Relaxed structures from a DFT study of Ga on Al's site at the Sb core of the 90° Shockley partial in AlSb (F-43m)

They can include metastable forms and reference structures, such as a clean host or a free molecule. Learned potentials proposed many of the starting structures, and made any amorphous part.

The defect in the dipole's cell (Al287GaSb288), relaxed in r2SCAN:
576
Lattice="21.3824 -21.4636 0.0156 23.9224 21.4636 -0.0279 0 0 17.4789" pbc="T T T"
Sb 22.247 -18.337 0.013
Al 24.747 -17.433 0.014
Sb 24.634 -14.755 0.008
Sb 17.071 -14.742 0.012
Al 19.602 -13.848 0.014
Sb 11.96 -11.17 0.023
Sb 19.564 -11.168 0.01
Al 22.09 -10.278 0.004
Sb 22.127 -7.6 0.009
Sb 29.622 -7.618 0
Al 32.133 -6.757 0.023
Al 9.372 -6.665 0.019
Al 17.096 -6.689 0.002
Al 24.651 -6.702 0.005
Sb 32.193 -4.078 0.023
Sb 9.278 -3.987 0.02
Sb 24.782 -4.021 0.004
Al 4.174 -3.118 0.015
Al 19.795 -3.128 0
Al 27.309 -3.114 -0.004
Sb 20.169 -0.466 -0.003
Al 1.23 0.454 0.026
Sb 23.03 3.125 -0.002
Sb 38.587 3.09 0.014
Sb 15.637 3.261 -0.007
Al 25.566 4.039 -0.001
Al 41.112 4.042 -0.008
Al 18.129 4.08 0.003
Sb 18.204 6.735 0.008
Sb 25.689 6.714 0.002
Sb 33.328 6.655 0.037
Al 20.704 7.615 0.001
Al 28.225 7.603 0.008
Al 35.873 7.584 0.003
Sb 13.214 10.25 -0.013
Sb 20.727 10.282 0.007
Sb 28.266 10.284 0.003
Al 15.718 11.116 0.029
Al 23.23 11.187 -0.003
Al 30.799 11.18 0.017
Sb 23.189 13.863 -0.006
Sb 30.772 13.865 -0.001
Al 18.183 14.67 -0.008
Al 25.699 14.761 -0.008
Sb 25.582 17.437 -0.018
Al 20.546 18.314 -0.017
Sb 3.781 -0.452 0.094
Al 8.662 0.431 0.063
Al 33.304 3.951 0.091
Sb 15.692 13.776 0.075
Al 34.713 -3.28 0.216
Al 15.098 0.673 0.319
Sb 35.247 -0.669 0.736
Al 12.734 0.661 1.402
Sb 37.892 -0.665 1.934
Sb 13.325 -3.889 2.019
Al 13.264 -6.594 2.118
Sb 31.343 -0.501 2.13
Al 26.473 0.467 2.108
Sb 11.942 3.17 2.058
Al 7.068 4.077 2.14
Al 14.386 4.148 2.15
Al 9.476 7.631 2.12
Sb 18.487 -18.32 2.194
Al 21.002 -17.419 2.199
Sb 20.873 -14.746 2.195
Sb 28.365 -14.725 2.17
Al 15.756 -13.884 2.198
Al 23.388 -13.855 2.192
Sb 15.751 -11.182 2.19
Sb 23.344 -11.18 2.186
Sb 30.827 -11.181 2.167
Al 33.347 -10.363 2.183
Al 18.293 -10.277 2.197
Al 25.853 -10.278 2.189
Al 10.697 -10.228 2.212
Sb 33.337 -7.714 2.188
Sb 18.333 -7.588 2.203
Sb 25.882 -7.605 2.188
Sb 10.71 -7.515 2.2
Al 20.877 -6.702 2.195
Al 28.394 -6.724 2.182
Sb 5.493 -3.993 2.208
Sb 21.013 -4.021 2.2
Sb 28.494 -4.046 2.18
Al 38.258 -3.308 2.192
Al 31.004 -3.178 2.202
Al 15.971 -3.066 2.16
Al 23.556 -3.113 2.185
Al 8.021 -3.039 2.244
Sb 23.913 -0.445 2.167
Al 19.046 0.443 2.217
Al 42.792 0.477 2.154
Sb 4.607 3.117 2.182
Sb 19.299 3.117 2.189
Sb 26.838 3.131 2.172
Al 37.183 3.899 2.196
Al 21.807 4.027 2.188
Al 29.416 4.002 2.181
Sb 37.135 6.618 2.181
Sb 21.928 6.701 2.187
Sb 29.507 6.691 2.186
Sb 14.452 6.79 2.185
Al 16.965 7.605 2.194
Al 24.44 7.615 2.187
Al 32.062 7.568 2.231
Sb 16.974 10.261 2.21
Sb 24.484 10.293 2.186
Sb 32.093 10.276 2.201
Al 19.47 11.158 2.191
Al 27.005 11.195 2.186
Sb 19.43 13.826 2.191
Sb 26.98 13.877 2.18
Al 21.921 14.74 2.18
Al 29.505 14.788 2.186
Sb 21.8 17.414 2.168
Al 24.289 18.33 2.165
Sb 23.929 21.001 2.172
Al 35.83 -6.862 2.302
Sb 16.552 -0.447 2.255
Al 5.104 0.461 2.252
Sb 34.536 3.038 2.326
Sb 35.794 -4.209 2.428
Sb 7.705 -0.366 2.413
Al 33.79 0.458 2.66
Sb 12.774 -0.404 3.935
Al 38.904 0.458 4.237
Sb 14.508 -7.517 4.34
Al 12.167 -3 4.264
Sb 27.592 -0.454 4.332
Sb 41.489 -0.461 4.277
Al 30.096 0.463 4.259
Sb 15.555 3.111 4.314
Al 41.107 4.032 4.344
Al 10.739 4.117 4.267
Sb 10.721 6.774 4.293
Al 20.546 18.334 4.346
Sb 22.256 -18.333 4.382
Al 24.757 -17.431 4.384
Sb 17.069 -14.754 4.377
Sb 24.63 -14.761 4.377
Al 19.6 -13.858 4.378
Al 27.13 -13.866 4.371
Sb 11.961 -11.182 4.389
Sb 19.567 -11.179 4.375
Sb 27.076 -11.199 4.37
Al 22.094 -10.288 4.374
Al 29.58 -10.329 4.357
Al 14.489 -10.226 4.365
Sb 29.574 -7.675 4.367
Sb 22.132 -7.61 4.372
Al 32.094 -6.896 4.374
Al 17.072 -6.656 4.385
Al 24.651 -6.704 4.37
Al 9.454 -6.539 4.391
Sb 32.09 -4.259 4.364
Sb 39.483 -4.104 4.405
Sb 17.171 -3.968 4.394
Sb 24.778 -4.028 4.366
Sb 9.484 -3.807 4.394
Al 4.146 -3.13 4.381
Al 19.762 -3.106 4.382
Al 27.299 -3.127 4.362
Sb 3.777 -0.459 4.376
Al 15.275 0.424 4.412
Al 1.253 0.463 4.356
Al 22.712 0.456 4.39
Sb 23.045 3.125 4.369
Sb 30.666 3.096 4.393
Sb 38.563 3.117 4.362
Sb 8.243 3.257 4.358
Al 18.056 4.005 4.365
Al 25.581 4.036 4.36
Sb 33.323 6.643 4.443
Sb 18.17 6.68 4.376
Sb 25.705 6.717 4.365
Al 13.216 7.64 4.366
Al 20.676 7.581 4.37
Al 28.241 7.617 4.366
Al 35.873 7.569 4.374
Sb 13.207 10.289 4.374
Sb 20.712 10.254 4.371
Sb 28.293 10.308 4.366
Al 15.727 11.105 4.402
Al 23.215 11.17 4.37
Al 30.83 11.227 4.376
Sb 15.712 13.754 4.446
Sb 23.178 13.847 4.365
Sb 30.84 13.933 4.364
Al 18.184 14.69 4.386
Al 25.686 14.749 4.362
Sb 25.562 17.423 4.351
Sb 20.156 -0.446 4.454
Al 33.29 3.937 4.511
Al 34.51 -3.306 4.606
Al 8.825 0.666 4.697
Sb 34.008 -0.684 5.144
Al 11.185 0.653 5.781
Sb 31.351 -0.671 6.311
Sb 11.914 3.166 6.434
Sb 30.83 -11.184 6.542
Sb 15.772 -11.149 6.546
Al 13.259 -6.595 6.546
Sb 13.315 -3.888 6.539
Al 30.956 -3.303 6.537
Sb 37.899 -0.511 6.473
Al 26.458 0.482 6.54
Al 42.776 0.462 6.466
Al 14.407 4.036 6.511
Al 21.795 4.013 6.549
Sb 14.437 6.704 6.532
Al 9.483 7.62 6.495
Al 24.438 7.6 6.55
Sb 26.968 13.857 6.544
Al 21.921 14.745 6.548
Al 29.491 14.761 6.543
Sb 21.803 17.425 6.534
Al 24.294 18.339 6.535
Sb 23.953 21.016 6.51
Sb 18.463 -18.332 6.56
Al 20.985 -17.432 6.566
Sb 20.862 -14.756 6.567
Sb 28.364 -14.718 6.572
Al 23.379 -13.866 6.565
Al 15.8 -13.837 6.562
Sb 23.333 -11.19 6.565
Al 18.311 -10.267 6.558
Al 25.842 -10.293 6.554
Al 33.339 -10.333 6.575
Al 10.698 -10.233 6.574
Sb 33.332 -7.682 6.585
Sb 18.35 -7.588 6.552
Sb 25.862 -7.624 6.557
Sb 10.709 -7.521 6.571
Al 35.838 -6.853 6.64
Al 28.374 -6.761 6.554
Al 20.89 -6.703 6.556
Sb 28.443 -4.096 6.555
Sb 5.467 -4.027 6.556
Sb 21.026 -4.028 6.551
Al 38.22 -3.193 6.567
Al 7.981 -3.062 6.559
Al 23.568 -3.118 6.553
Al 15.928 -3.035 6.602
Sb 23.937 -0.454 6.564
Al 4.891 0.451 6.604
Al 18.833 0.45 6.622
Sb 4.601 3.128 6.559
Sb 19.273 3.108 6.555
Sb 26.821 3.144 6.555
Al 29.382 4.035 6.553
Al 37.279 4.021 6.582
Al 7.072 4.085 6.57
Sb 21.921 6.692 6.554
Sb 29.494 6.716 6.56
Sb 37.193 6.705 6.558
Al 16.942 7.576 6.562
Al 32.044 7.6 6.599
Sb 16.966 10.238 6.584
Sb 24.48 10.279 6.552
Sb 32.086 10.297 6.569
Al 19.467 11.133 6.557
Al 27.001 11.178 6.551
Sb 19.44 13.799 6.556
Sb 35.806 -4.199 6.718
Sb 7.378 -0.443 6.654
Sb 34.741 3.089 6.701
Sb 16.222 -0.364 6.771
Al 35.471 0.502 7.023
Sb 11.152 -0.43 8.295
Al 11.796 -3.028 8.625
Al 39.151 0.448 8.605
Al 30.357 0.458 8.614
Al 10.751 4.101 8.632
Al 27.123 -13.819 8.743
Sb 19.564 -11.167 8.75
Sb 27.088 -11.155 8.743
Al 14.501 -10.258 8.737
Al 29.602 -10.286 8.727
Sb 14.541 -7.566 8.708
Sb 22.128 -7.6 8.748
Sb 29.622 -7.618 8.74
Al 17.096 -6.689 8.741
Al 24.651 -6.701 8.745
Sb 39.475 -4.131 8.724
Sb 17.228 -4.013 8.736
Sb 24.782 -4.021 8.743
Al 19.795 -3.127 8.742
Al 27.309 -3.114 8.735
Sb 20.169 -0.466 8.738
Sb 27.765 -0.453 8.661
Sb 41.654 -0.468 8.686
Al 22.694 0.459 8.724
Sb 8.307 3.12 8.723
Sb 23.03 3.125 8.738
Sb 30.698 3.116 8.711
Sb 15.637 3.261 8.732
Al 25.566 4.039 8.738
Al 41.112 4.042 8.731
Al 18.129 4.08 8.743
Sb 18.204 6.735 8.747
Sb 25.689 6.714 8.741
Sb 10.715 6.755 8.677
Al 13.221 7.598 8.716
Al 20.704 7.615 8.741
Al 28.225 7.603 8.747
Al 35.873 7.584 8.743
Sb 13.214 10.25 8.726
Sb 20.727 10.282 8.746
Sb 28.266 10.284 8.743
Al 23.23 11.187 8.737
Sb 23.189 13.863 8.733
Sb 30.772 13.865 8.738
Al 18.183 14.67 8.732
Al 25.699 14.761 8.731
Sb 25.582 17.437 8.721
Al 20.546 18.314 8.722
Sb 22.247 -18.337 8.752
Al 24.747 -17.432 8.756
Sb 24.634 -14.754 8.751
Sb 17.072 -14.742 8.752
Al 19.602 -13.848 8.753
Sb 11.961 -11.17 8.764
Al 22.09 -10.278 8.751
Al 32.133 -6.757 8.762
Al 9.372 -6.665 8.758
Sb 32.193 -4.078 8.762
Sb 9.278 -3.987 8.759
Al 4.174 -3.118 8.754
Sb 3.781 -0.452 8.834
Al 8.662 0.431 8.802
Al 1.23 0.454 8.765
Sb 38.587 3.09 8.754
Al 33.304 3.951 8.831
Sb 33.328 6.655 8.776
Al 15.718 11.116 8.768
Al 30.799 11.18 8.756
Sb 15.692 13.776 8.814
Al 34.714 -3.28 8.955
Al 15.098 0.673 9.058
Sb 35.247 -0.669 9.476
Al 12.734 0.661 10.141
Sb 37.892 -0.664 10.674
Sb 13.325 -3.889 10.759
Al 26.473 0.466 10.847
Sb 11.942 3.17 10.797
Sb 18.487 -18.32 10.934
Al 21.002 -17.419 10.938
Sb 20.874 -14.746 10.934
Sb 28.366 -14.725 10.91
Al 15.757 -13.884 10.937
Al 23.386 -13.852 10.935
Sb 15.754 -11.181 10.931
Sb 23.341 -11.176 10.936
Sb 30.828 -11.181 10.907
Al 33.348 -10.363 10.922
Al 18.298 -10.277 10.938
Al 25.851 -10.277 10.932
Sb 33.337 -7.714 10.928
Sb 18.332 -7.589 10.942
Sb 25.882 -7.605 10.927
Sb 10.709 -7.515 10.94
Al 20.877 -6.707 10.935
Al 28.394 -6.724 10.922
Al 13.264 -6.593 10.857
Sb 5.493 -3.993 10.947
Sb 21.014 -4.025 10.941
Sb 28.493 -4.046 10.92
Al 38.258 -3.308 10.931
Al 31.004 -3.178 10.942
Al 15.971 -3.066 10.9
Al 23.556 -3.114 10.925
Sb 31.343 -0.501 10.87
Sb 23.913 -0.446 10.907
Al 42.792 0.477 10.893
Sb 4.607 3.116 10.922
Sb 19.299 3.117 10.929
Sb 26.838 3.13 10.911
Al 37.184 3.899 10.936
Al 21.807 4.027 10.928
Al 29.416 4.002 10.921
Al 7.068 4.077 10.88
Al 14.386 4.148 10.889
Sb 37.135 6.619 10.92
Sb 21.928 6.701 10.927
Sb 29.507 6.691 10.925
Sb 14.453 6.79 10.925
Al 9.476 7.63 10.86
Al 16.965 7.605 10.933
Al 24.44 7.615 10.927
Sb 16.974 10.261 10.949
Sb 24.484 10.293 10.925
Sb 32.093 10.276 10.941
Al 19.47 11.158 10.931
Al 27.005 11.195 10.926
Sb 19.43 13.826 10.931
Sb 26.98 13.877 10.92
Al 21.921 14.74 10.92
Al 29.505 14.788 10.925
Sb 21.8 17.414 10.908
Al 24.289 18.33 10.904
Sb 23.928 21.002 10.911
Al 10.697 -10.228 10.952
Al 35.831 -6.862 11.041
Al 8.021 -3.039 10.983
Sb 16.552 -0.447 10.995
Al 19.046 0.443 10.957
Al 5.105 0.46 10.992
Al 32.062 7.568 10.971
Sb 34.536 3.039 11.065
Sb 35.794 -4.209 11.168
Sb 7.706 -0.366 11.152
Al 33.79 0.458 11.399
Sb 12.774 -0.404 12.674
Al 12.167 -3 13.004
Sb 41.489 -0.46 13.016
Al 30.096 0.463 12.998
Al 38.904 0.458 12.976
Al 10.74 4.117 13.006
Sb 10.722 6.774 13.033
Sb 22.256 -18.333 13.121
Al 24.757 -17.432 13.124
Sb 17.071 -14.75 13.116
Sb 24.631 -14.762 13.117
Al 19.605 -13.855 13.117
Al 27.13 -13.866 13.11
Sb 11.962 -11.181 13.129
Sb 19.578 -11.175 13.115
Sb 27.078 -11.2 13.11
Ga 22.095 -10.287 13.113
Al 29.582 -10.329 13.097
Al 14.49 -10.226 13.105
Sb 29.575 -7.674 13.107
Sb 22.129 -7.619 13.112
Sb 14.508 -7.516 13.079
Al 32.094 -6.896 13.113
Al 17.072 -6.656 13.124
Al 24.648 -6.708 13.109
Al 9.454 -6.539 13.13
Sb 32.09 -4.259 13.103
Sb 39.483 -4.104 13.145
Sb 17.171 -3.968 13.134
Sb 24.777 -4.031 13.105
Sb 9.484 -3.808 13.133
Al 4.146 -3.13 13.12
Al 19.762 -3.107 13.121
Al 27.298 -3.128 13.101
Sb 3.777 -0.46 13.115
Sb 27.592 -0.455 13.071
Al 1.252 0.462 13.095
Al 22.712 0.456 13.129
Sb 15.554 3.111 13.053
Sb 23.045 3.124 13.109
Sb 30.666 3.096 13.133
Sb 38.564 3.118 13.101
Sb 8.244 3.257 13.097
Al 18.056 4.006 13.105
Al 25.581 4.035 13.099
Al 41.108 4.035 13.084
Sb 18.17 6.68 13.116
Sb 25.705 6.717 13.105
Al 13.216 7.64 13.105
Al 20.675 7.581 13.11
Al 28.241 7.617 13.106
Al 35.874 7.57 13.114
Sb 13.208 10.289 13.113
Sb 20.712 10.254 13.11
Sb 28.293 10.308 13.105
Al 15.728 11.105 13.142
Al 23.215 11.17 13.11
Al 30.829 11.227 13.116
Sb 23.178 13.847 13.105
Sb 30.84 13.933 13.104
Al 18.184 14.69 13.126
Al 25.686 14.748 13.101
Sb 25.562 17.423 13.091
Al 20.546 18.335 13.086
Sb 20.156 -0.446 13.193
Al 15.274 0.425 13.152
Sb 33.324 6.643 13.183
Sb 15.712 13.755 13.186
Al 34.51 -3.306 13.345
Al 33.29 3.937 13.25
Al 8.825 0.666 13.436
Sb 34.008 -0.684 13.883
Al 11.185 0.653 14.52
Sb 31.351 -0.671 15.051
Sb 37.9 -0.51 15.212
Al 42.776 0.463 15.205
Sb 11.914 3.166 15.173
Al 9.483 7.62 15.235
Sb 23.953 21.016 15.25
Sb 18.463 -18.332 15.299
Al 20.986 -17.432 15.305
Sb 20.862 -14.757 15.306
Sb 28.364 -14.719 15.311
Al 23.377 -13.863 15.3
Al 15.8 -13.837 15.301
Sb 23.329 -11.187 15.294
Sb 30.831 -11.184 15.281
Sb 15.774 -11.149 15.284
Al 18.316 -10.267 15.296
Al 25.84 -10.292 15.289
Al 33.34 -10.333 15.314
Al 10.697 -10.233 15.313
Sb 33.332 -7.682 15.324
Sb 18.349 -7.588 15.292
Sb 25.862 -7.624 15.296
Sb 10.709 -7.521 15.311
Al 28.374 -6.762 15.294
Al 20.89 -6.708 15.295
Al 13.259 -6.595 15.285
Sb 28.443 -4.096 15.294
Sb 5.467 -4.028 15.296
Sb 21.027 -4.031 15.289
Sb 13.314 -3.888 15.278
Al 30.956 -3.303 15.276
Al 38.22 -3.193 15.306
Al 7.981 -3.063 15.298
Al 23.568 -3.119 15.292
Al 15.928 -3.035 15.341
Sb 23.937 -0.455 15.303
Al 4.891 0.45 15.343
Al 26.458 0.482 15.279
Sb 4.602 3.127 15.298
Sb 19.272 3.108 15.294
Sb 26.821 3.144 15.294
Al 14.407 4.036 15.25
Al 21.795 4.013 15.288
Al 29.381 4.035 15.292
Al 37.279 4.021 15.322
Al 7.072 4.085 15.31
Sb 14.437 6.704 15.272
Sb 21.921 6.692 15.293
Sb 29.494 6.716 15.299
Sb 37.194 6.706 15.297
Al 16.942 7.576 15.301
Al 24.438 7.6 15.289
Al 32.044 7.6 15.338
Sb 16.966 10.238 15.324
Sb 24.479 10.279 15.291
Sb 32.086 10.297 15.308
Al 19.467 11.133 15.297
Al 27.001 11.178 15.29
Sb 19.44 13.799 15.295
Sb 26.968 13.857 15.284
Al 21.921 14.746 15.287
Al 29.491 14.761 15.283
Sb 21.803 17.425 15.274
Al 24.294 18.339 15.275
Al 35.839 -6.852 15.38
Sb 7.378 -0.443 15.394
Al 18.833 0.45 15.361
Sb 34.741 3.089 15.44
Sb 35.806 -4.199 15.458
Sb 16.222 -0.364 15.51
Al 35.471 0.502 15.763
Sb 11.152 -0.43 17.034
Al 39.151 0.448 17.345
Sb 14.541 -7.566 17.447
Al 11.796 -3.028 17.365
Sb 27.765 -0.453 17.401
Sb 41.654 -0.468 17.426
Al 30.357 0.458 17.354
Al 10.751 4.101 17.371
Sb 10.715 6.754 17.417
Al 27.123 -13.819 17.482
Sb 27.088 -11.155 17.479
Al 14.501 -10.258 17.475
Al 29.602 -10.287 17.465
Sb 39.475 -4.131 17.464
Sb 17.228 -4.013 17.475
Al 22.694 0.459 17.463
Sb 8.307 3.12 17.463
Sb 30.698 3.116 17.45
Al 13.221 7.598 17.455
